{"formula": "Li2 O6 S2", "sg": "No. 148", "xc": "r²SCAN", "magnetic moment [μB/atom]": 0.00}
{"formula": "Zr5Sb3", "sg": "P63/mcm", "xc": "GGA-PBE", "formation energy [eV/atom]": -0.68}
{"formula": "U3TiSb5", "sg": "P63/mcm", "xc": "GGA-PBEsol", "density [g/cm³]": 10.80, "states at Fermi level [per eV per atom]": 2.13}
{"formula": "B2 Lu1 O1 Ti2", "sg": "No. 65", "xc": "GGA-PBE", "bulk modulus [GPa]": 188}